Relaxed structures from a DFT study of interstitial Mo in Al7BN8 (Cm)

They can include metastable forms and reference structures, such as a clean host or a free molecule. Learned potentials proposed many of the starting structures, and made any amorphous part.

A periodic cell (Al42B6MoN48), relaxed in DD-RSH-CAM with forces of up to 0.20 eV/Å left:
97
Lattice="9.7657 0 0.0055 4.8829 -9.1373 0.0027 -0.0177 0 -10.5579" pbc="T T T"
Al 9.758 -6.114 -10.551
Al 9.901 -9.131 -10.537
Al 5.021 -6.12 -10.521
N 12.915 -6.104 -10.528
Al 4.909 -3.069 -10.537
Al 9.917 -3.055 -10.543
N 8.03 -3.042 -10.523
N 3.156 -0.006 -10.538
Al 7.375 -1.464 -9.811
Al 2.49 -4.61 -9.682
Al 7.396 -4.589 -9.682
N 10.402 -4.604 -9.677
Al 2.555 -1.515 -9.68
N 10.475 -1.521 -9.701
N 5.488 -7.669 -9.609
Al 7.376 -7.684 -9.628
N 10.391 -7.599 -9.62
Al 12.271 -7.583 -9.636
N 5.499 -4.572 -9.601
N 5.509 -1.544 -9.63
N 8.256 -0.865 -8.227
N 8.059 -4.896 -7.97
Al 9.841 -7.648 -7.851
Al 4.798 -4.696 -7.868
Al 9.917 -4.615 -7.892
Al 10.072 -1.449 -7.914
N 7.941 -7.867 -7.785
Al 4.934 -7.638 -7.839
N 12.789 -7.342 -7.769
N 2.935 -4.711 -7.816
Al 4.937 -1.537 -7.843
N 3.002 -1.408 -7.801
B 7.775 -2.008 -7.599
N 5.778 -9.111 -6.97
Al 12.264 -8.928 -6.959
Al 7.386 -6.301 -6.974
N 5.546 -6.126 -6.979
N 10.593 -6.122 -6.99
B 12.202 -6.078 -7.017
Al 2.519 -3.059 -6.957
N 5.238 -3.142 -6.959
N 10.397 -3.044 -6.99
B 2.49 -0.025 -6.998
N 5.565 -0.021 -6.992
Mo 7.206 -3.484 -6.784
N 12.761 -6.086 -5.376
N 3.02 -0.031 -5.377
Al 4.886 -6.11 -5.255
Al 4.905 -0.031 -5.266
N 8.03 -0.001 -5.258
N 8.004 -6.122 -5.236
Al 9.894 -6.113 -5.245
N 3.026 -3.064 -5.183
Al 9.827 -3.051 -5.203
Al 0.147 -0.007 -5.246
Al 4.86 -3.087 -5.142
N 7.968 -3.12 -4.954
N 10.398 -7.661 -4.355
Al 12.279 -7.638 -4.354
N 5.519 -7.604 -4.344
Al 7.397 -7.628 -4.343
Al 2.478 -4.579 -4.321
N 5.491 -4.623 -4.309
N 10.388 -4.592 -4.322
Al 2.491 -1.546 -4.322
N 5.498 -1.536 -4.343
Al 7.392 -1.478 -4.306
N 10.399 -1.526 -4.324
Al 7.379 -4.706 -4.194
Al 4.979 -7.638 -2.571
Al 9.859 -7.623 -2.576
Al 4.981 -1.546 -2.554
Al 9.853 -1.511 -2.558
N 12.828 -7.732 -2.538
N 7.944 -7.516 -2.512
Al 4.963 -4.583 -2.529
Al 9.863 -4.611 -2.547
N 3.053 -4.452 -2.491
N 3.065 -1.67 -2.494
N 7.935 -1.37 -2.485
N 7.944 -4.769 -2.418
B 12.26 -9.115 -1.727
N 5.727 -6.118 -1.71
B 7.372 -6.128 -1.672
N 10.454 -6.123 -1.7
Al 12.29 -6.112 -1.688
B 2.488 -3.062 -1.715
N 5.581 -3.063 -1.698
Al 7.418 -3.059 -1.701
N 10.612 -3.06 -1.739
N 0.69 -0.004 -1.71
Al 2.525 -0.016 -1.694
N 5.724 -0.006 -1.737
N 12.764 -9.083 -0.228
N 7.874 -6.149 -0.132
N 3.038 -3.069 -0.131
Al 0.017 -0.019 0

A periodic cell (Al42B6MoN48, charge -1, net moment 1 μB), relaxed in DD-RSH-CAM with forces of up to 0.27 eV/Å left:
97
Lattice="9.7657 0 0.0055 4.8829 -9.1373 0.0027 -0.0177 0 -10.5579" pbc="T T T"
Al 7.376 -4.637 -9.807
Al 7.377 -1.456 -9.805
Al 2.501 -4.588 -9.715
N 5.496 -4.565 -9.693
N 10.412 -4.592 -9.729
Al 2.502 -1.504 -9.715
N 5.496 -1.525 -9.692
N 10.412 -1.5 -9.728
Al 7.37 -7.679 -9.638
N 5.486 -7.649 -9.645
N 10.369 -7.58 -9.643
Al 12.252 -7.55 -9.636
N 8.079 -4.881 -8.096
N 8.08 -1.211 -8.095
Al 4.944 -7.595 -7.872
Al 9.827 -7.634 -7.87
N 2.974 -4.707 -7.855
Al 4.879 -4.616 -7.925
Al 9.932 -4.649 -7.944
Al 4.88 -1.475 -7.925
N 2.975 -1.385 -7.855
Al 9.933 -1.442 -7.944
N 7.916 -7.823 -7.792
N 12.798 -7.408 -7.789
Mo 7.52 -3.046 -7.268
N 5.36 -3.045 -7.132
N 10.363 -3.046 -7.07
N 5.733 -9.105 -7.024
B 7.347 -9.134 -7.035
Al 12.272 -9.061 -6.992
Al 7.389 -6.17 -6.996
N 5.548 -6.083 -7.029
N 10.615 -6.122 -7.022
B 12.228 -6.097 -7.031
Al 2.509 -3.047 -7.019
N 5.548 -0.008 -7.028
B 7.719 -3.044 -5.464
N 12.776 -6.072 -5.429
N 3.011 -0.021 -5.434
Al 5.023 -9.13 -5.284
Al 4.897 -6.088 -5.312
N 8.028 -6.133 -5.25
Al 9.906 -6.098 -5.281
N 3.122 -3.046 -5.277
Al 5.047 -3.045 -5.314
Al 4.897 -0.004 -5.312
N 12.911 -9.094 -5.248
Al 9.832 -3.046 -5.244
N 5.52 -7.585 -4.39
Al 7.397 -7.64 -4.389
N 10.402 -7.643 -4.388
Al 12.279 -7.59 -4.387
N 5.485 -4.608 -4.357
N 10.432 -4.581 -4.387
Al 2.528 -4.539 -4.392
Al 2.527 -1.553 -4.392
N 5.484 -1.483 -4.357
N 10.431 -1.51 -4.387
Al 7.347 -4.778 -4.179
Al 7.347 -1.313 -4.179
N 8.09 -3.046 -4.106
N 12.825 -7.669 -2.558
Al 4.97 -7.62 -2.614
N 7.944 -7.562 -2.561
Al 9.853 -7.608 -2.612
Al 4.959 -4.563 -2.581
Al 9.829 -4.602 -2.62
Al 4.958 -1.527 -2.58
Al 9.829 -1.489 -2.62
N 3.049 -4.423 -2.535
N 3.046 -1.67 -2.536
N 7.919 -4.893 -2.398
N 7.92 -1.2 -2.397
Al 7.439 -3.046 -1.853
N 5.563 -9.127 -1.75
B 2.476 -3.047 -1.775
N 5.59 -3.045 -1.767
N 10.578 -3.045 -1.792
N 10.588 -9.109 -1.747
B 12.262 -9.073 -1.695
B 7.38 -6.158 -1.698
N 5.706 -6.119 -1.749
N 10.446 -6.101 -1.748
Al 12.276 -6.072 -1.722
Al 2.51 -0.021 -1.728
N 12.762 -9.034 -0.17
N 7.88 -6.197 -0.174
N 3.026 -3.047 -0.174
Al 4.895 -9.125 -0.042
Al 9.898 -9.112 -0.009
Al 5.015 -6.117 -0.011
Al 9.778 -6.104 -0.04
N 12.915 -6.086 0
Al 4.933 -3.045 -0.044
N 8.016 -3.046 -0.033
Al 9.902 -3.046 -0.034
N 3.149 -0.005 -0.005

A periodic cell (Al42B6MoN48, charge -2, net moment 2 μB), relaxed in DD-RSH-CAM with forces of up to 0.25 eV/Å left:
97
Lattice="9.7657 0 0.0055 4.8829 -9.1373 0.0027 -0.0177 0 -10.5579" pbc="T T T"
Al 7.392 -4.608 -9.809
Al 7.392 -1.484 -9.809
Al 2.509 -4.582 -9.714
N 5.501 -4.565 -9.695
N 10.424 -4.585 -9.741
Al 2.509 -1.51 -9.714
N 5.501 -1.527 -9.695
N 10.425 -1.507 -9.741
N 5.481 -7.656 -9.646
Al 7.367 -7.675 -9.642
N 10.365 -7.573 -9.645
Al 12.249 -7.553 -9.64
N 8.092 -4.888 -8.13
N 8.093 -1.203 -8.13
Al 9.92 -4.642 -7.963
Al 9.921 -1.451 -7.963
Al 4.942 -7.602 -7.874
Al 9.825 -7.628 -7.873
N 2.988 -4.698 -7.856
Al 4.897 -4.607 -7.921
Al 4.897 -1.485 -7.921
N 2.987 -1.392 -7.856
N 7.915 -7.824 -7.799
N 12.796 -7.405 -7.796
N 5.409 -3.046 -7.118
Mo 7.548 -3.046 -7.105
N 10.354 -3.047 -7.069
N 5.735 -9.114 -7.035
B 7.347 -9.135 -7.038
Al 12.282 -9.075 -7.005
Al 7.399 -6.154 -7.008
N 5.55 -6.087 -7.031
N 10.617 -6.116 -7.033
B 12.23 -6.094 -7.034
Al 2.507 -3.046 -7.009
N 5.55 -0.005 -7.031
N 12.775 -6.063 -5.441
N 3.011 -0.029 -5.446
Al 5.021 -9.135 -5.293
Al 9.775 -9.133 -5.309
N 12.913 -9.058 -5.257
N 8.03 -6.17 -5.26
Al 4.892 -6.097 -5.312
Al 9.904 -6.094 -5.291
N 3.144 -3.045 -5.277
Al 5.113 -3.046 -5.294
B 7.722 -3.045 -5.258
Al 9.823 -3.046 -5.236
Al 7.393 -7.657 -4.391
N 5.518 -7.595 -4.391
N 10.4 -7.634 -4.389
Al 12.275 -7.572 -4.388
N 10.445 -4.586 -4.396
Al 2.539 -4.532 -4.392
Al 2.539 -1.559 -4.392
N 10.444 -1.506 -4.396
N 5.461 -4.635 -4.338
N 5.461 -1.457 -4.339
Al 7.339 -4.795 -4.212
Al 7.339 -1.297 -4.213
N 8.167 -3.047 -3.891
Al 4.954 -7.63 -2.615
N 7.931 -7.591 -2.563
Al 9.837 -7.6 -2.612
N 12.812 -7.638 -2.561
Al 4.96 -4.574 -2.571
Al 9.784 -4.585 -2.646
Al 4.959 -1.518 -2.572
Al 9.784 -1.507 -2.646
N 3.047 -4.417 -2.53
N 3.046 -1.675 -2.531
N 7.89 -4.955 -2.414
N 7.89 -1.138 -2.415
Al 7.455 -3.046 -1.94
N 10.429 -6.084 -1.756
B 2.469 -3.046 -1.781
N 5.596 -3.045 -1.776
N 10.585 -3.046 -1.805
N 0.664 -0.007 -1.761
N 10.573 -9.09 -1.74
B 12.245 -9.044 -1.698
B 7.362 -6.186 -1.7
N 5.69 -6.14 -1.742
Al 12.261 -6.052 -1.723
Al 2.496 -0.039 -1.728
N 12.751 -9.03 -0.174
N 7.868 -6.198 -0.176
N 3.036 -3.046 -0.173
Al 4.943 -3.046 -0.053
N 8.026 -3.046 -0.104
Al 9.905 -3.046 -0.056
Al 4.882 -9.134 -0.047
Al 9.896 -9.109 -0.006
Al 5.013 -6.12 -0.008
Al 9.765 -6.095 -0.044
N 12.91 -6.084 0.001
N 3.144 -0.007 -0.004

A periodic cell (Al42B6MoN48, charge -3, net moment 3 μB), relaxed in DD-RSH-CAM with forces of up to 0.11 eV/Å left:
97
Lattice="9.7657 0 0.0055 4.8829 -9.1373 0.0027 -0.0177 0 -10.5579" pbc="T T T"
Al 7.396 -4.596 -9.792
Al 7.396 -1.497 -9.792
N 5.478 -7.662 -9.651
Al 2.505 -4.589 -9.709
N 5.503 -4.569 -9.7
N 10.423 -4.584 -9.747
Al 2.505 -1.503 -9.709
N 5.503 -1.521 -9.7
N 10.423 -1.508 -9.747
Al 7.364 -7.671 -9.638
N 10.361 -7.567 -9.648
Al 12.247 -7.557 -9.636
N 8.109 -4.881 -8.128
N 8.11 -1.21 -8.128
Al 9.926 -4.598 -7.954
Al 9.926 -1.493 -7.953
Al 4.941 -7.618 -7.876
Al 9.824 -7.612 -7.872
N 3.009 -4.748 -7.87
Al 4.898 -4.63 -7.93
Al 4.899 -1.461 -7.93
N 3.01 -1.344 -7.869
N 7.912 -7.813 -7.798
N 12.795 -7.417 -7.795
B 12.231 -6.093 -7.05
N 5.241 -3.045 -7.119
N 10.557 -3.046 -7.133
B 2.466 -0.001 -7.056
N 5.734 -9.124 -7.038
N 10.434 -9.127 -7.027
Al 12.284 -9.093 -7.007
N 5.551 -6.101 -7.03
Al 7.401 -6.137 -7.01
N 10.616 -6.104 -7.037
Al 2.651 -3.047 -7.029
Mo 7.436 -3.045 -7.023
N 12.776 -6.066 -5.436
Al 9.919 -3.046 -5.375
N 3.011 -0.026 -5.44
Al 9.772 -9.129 -5.308
N 12.909 -9.056 -5.256
N 8.026 -6.172 -5.259
Al 4.889 -6.1 -5.312
Al 9.899 -6.082 -5.294
Al 5.102 -3.045 -5.274
Al 0.133 -0.01 -5.299
N 3.151 -3.046 -5.247
B 7.886 -3.045 -5.191
Al 7.387 -7.656 -4.393
N 5.512 -7.601 -4.394
N 10.394 -7.627 -4.392
Al 12.269 -7.573 -4.39
N 10.45 -4.574 -4.407
Al 2.54 -4.535 -4.386
Al 2.539 -1.557 -4.386
N 10.449 -1.517 -4.406
N 5.452 -4.642 -4.332
N 5.45 -1.449 -4.332
Al 7.334 -4.772 -4.227
Al 7.333 -1.32 -4.227
N 8.122 -3.047 -3.771
Al 9.755 -4.563 -2.669
Al 9.756 -1.529 -2.669
Al 4.944 -7.638 -2.618
N 7.924 -7.61 -2.565
Al 9.827 -7.59 -2.616
N 12.804 -7.621 -2.562
Al 4.962 -4.58 -2.564
Al 4.96 -1.511 -2.563
N 3.051 -4.415 -2.522
N 3.048 -1.679 -2.522
N 7.873 -4.989 -2.415
N 7.873 -1.105 -2.415
Al 7.443 -3.046 -1.95
N 10.416 -6.071 -1.765
B 2.467 -3.047 -1.781
N 5.584 -3.045 -1.769
N 10.588 -3.046 -1.808
N 0.65 -0.02 -1.77
N 10.56 -9.073 -1.734
B 12.237 -9.034 -1.695
N 5.679 -6.154 -1.737
B 7.355 -6.197 -1.698
Al 12.248 -6.043 -1.724
Al 2.482 -0.05 -1.729
N 12.743 -9.032 -0.171
N 7.861 -6.198 -0.174
N 3.036 -3.047 -0.159
N 8.029 -3.046 -0.115
Al 9.907 -3.046 -0.063
Al 9.889 -9.104 -0.004
Al 5.006 -6.124 -0.006
Al 9.758 -6.086 -0.048
N 12.903 -6.089 -0.003
Al 4.941 -3.045 -0.044
N 3.137 -0.002 -0.008
Al 9.758 -0.006 -0.047

A periodic cell (Al42B6MoN48, charge -4), relaxed in DD-RSH-CAM with forces of up to 0.12 eV/Å left:
97
Lattice="9.7657 0 0.0055 4.8829 -9.1373 0.0027 -0.0177 0 -10.5579" pbc="T T T"
Al 9.971 -3.029 -10.55
Al 4.884 -9.115 -10.548
N 8.034 -9.061 -10.508
Al 9.901 -9.103 -10.494
Al 9.65 -6.03 -10.382
Al 7.353 -4.666 -9.812
N 5.385 -4.563 -9.75
N 10.583 -4.545 -9.772
Al 2.651 -4.593 -9.672
Al 7.389 -1.558 -9.676
N 10.484 -1.459 -9.712
N 5.531 -7.622 -9.629
N 10.414 -7.594 -9.614
Al 12.27 -7.584 -9.609
Al 2.564 -1.455 -9.65
N 5.495 -1.544 -9.615
Al 7.453 -7.501 -9.532
N 8.541 -5.78 -8.603
N 8.141 -1.198 -8.064
Al 9.718 -7.513 -7.871
Al 10.365 -4.71 -7.901
Al 5.804 -4.335 -7.897
Mo 8.275 -3.565 -7.918
Al 9.954 -1.399 -7.93
Al 5.006 -7.523 -7.85
N 12.86 -7.405 -7.765
N 2.735 -4.724 -7.78
N 3.067 -1.455 -7.808
Al 4.963 -1.464 -7.799
N 7.868 -7.947 -7.666
N 5.722 -9.085 -6.977
N 10.421 -9.069 -6.99
Al 12.27 -9.045 -7.022
Al 7.53 -6.057 -7.037
B 12.242 -6.112 -6.981
N 5.627 -6.011 -7.026
Al 2.523 -3.052 -6.969
N 10.461 -2.921 -7.034
B 2.439 0.001 -6.95
N 10.687 -6.227 -6.894
N 5.565 -2.886 -6.737
B 7.116 -3.189 -6.373
N 12.785 -6.07 -5.356
Al 9.558 -3.122 -5.425
N 2.958 -0.055 -5.356
Al 9.736 -9.098 -5.28
Al 4.895 -6.051 -5.338
Al 9.844 -6.073 -5.254
Al 0.068 -0.015 -5.278
N 12.837 -9.118 -5.247
N 7.982 -6.144 -5.212
N 3.043 -3.045 -5.188
Al 4.877 -3.002 -5.085
N 7.684 -2.984 -4.952
N 5.459 -7.594 -4.394
Al 7.336 -7.636 -4.393
Al 12.238 -7.601 -4.374
Al 2.433 -4.547 -4.355
N 10.328 -4.535 -4.361
N 10.282 -1.568 -4.38
N 10.363 -7.613 -4.324
Al 7.314 -4.665 -4.303
N 5.433 -4.599 -4.317
Al 2.39 -1.562 -4.348
N 5.406 -1.416 -4.272
Al 7.278 -1.373 -4.23
Al 4.916 -7.616 -2.62
Al 9.811 -7.579 -2.551
N 7.894 -7.53 -2.582
Al 4.913 -4.562 -2.555
Al 9.815 -4.587 -2.568
Al 9.814 -1.493 -2.59
N 12.775 -7.71 -2.533
N 7.893 -4.725 -2.529
N 3.004 -4.429 -2.502
N 2.994 -1.631 -2.498
Al 4.904 -1.485 -2.523
N 7.899 -1.313 -2.461
N 5.658 -6.107 -1.795
B 7.327 -6.121 -1.788
N 10.594 -3.02 -1.771
N 5.529 -9.109 -1.733
Al 7.367 -9.098 -1.663
N 10.573 -9.111 -1.696
B 12.234 -9.112 -1.677
N 10.378 -6.082 -1.664
Al 12.209 -6.086 -1.669
B 2.45 -3.016 -1.724
N 5.55 -3.022 -1.744
Al 7.396 -3.039 -1.742
N 7.794 -6.137 -0.368
N 12.759 -9.109 -0.167
N 3.043 -2.992 -0.169
N 8.108 -3.045 -0.052
Al 5.017 -6.131 -0.016
N 12.93 -6.139 0.003
Al 4.908 -3.023 -0.017
